Computed values

compound & symmetry & theory & minimum pair distance r_min around Ta sites [angstrom] \\
\hline
monoclinic TaO2 (tantalum dioxide) & P21/c, no. 14 & r2SCAN meta-GGA & 1.948 \\
monoclinic YTaN2O & P21/c, no. 14 & DFT (PBEsol) & 1.982 \\